DFT results

* SiH3CH3 on the Si-terminated C49-TiSi2(021) surface (a < c < b): rev-vdW-DF2 shortest H–Ti bond length between adsorbate and surface 1.95 Å, C–H bond length in the adsorbate 1.10 Å, C–Si bond length in the adsorbate 1.87 Å, r_max(Si–H), adsorbate-internal bonds 1.53 Å
* SiH3Cl adsorbed on bare TiN(100), coverage 0.86 per nm², intact: RPBE (remark: the program warned about an electronic state; at best metastable, as a reacted form is lower in r2SCAN+rVV10) shortest bond from adsorbate H to surface Ti 2.02 Å
* SiH4 adsorbed on bare tetragonal SrTiO3(001), TiO2-ended, coverage 0.83 per nm², intact: r2SCAN+rVV10 (remark: the real surface's reconstruction is left out) shortest bond from adsorbate H to surface Ti 1.87 Å, shortest bond from adsorbate Si to surface O 1.67 Å, maximum change in Si–H bond length upon adsorption 0.185 Å
* adsorbed H2 on the silicon-terminated (210) surface of TiSi (indexed with b < c < a): rev-vdW-DF2 shortest H–Ti bond length between adsorbate and surface 2.03 Å, intramolecular H–H bond length of the adsorbed species 0.80 Å
* H2/Ti5Si3(0001) with mixed Si/Ti termination: rev-vdW-DF2 (remark: the program warned about an electronic state) shortest H–Ti bond length between adsorbate and surface 2.03 Å, intramolecular H–H bond length of the adsorbed species 0.80 Å
* B2H6 adsorbed on a bare anatase TiO2(101) slab, adsorbed without dissociation, 0.86/nm²: r2SCAN+rVV10 shortest bond from adsorbate H to surface Ti 2.44 Å, maximum change in B–H bond length upon adsorption 0.011 Å